Simulation summary

compound; space group; method; Cd-site Vzz [×10²¹ V/m²]; asymmetry parameter of the electric field gradient at Cd; I-site Vzz [×10²¹ V/m²]; asymmetry parameter of the electric field gradient at I; unsigned quadrupole coupling constant (QCC) of I [MHz]; highest I NQR frequency [MHz]
CdIBr; P3m1, no. 156; r²SCAN+rVV10; 0.66; 0.00; 1.29; 0.00; 21.4; 6.42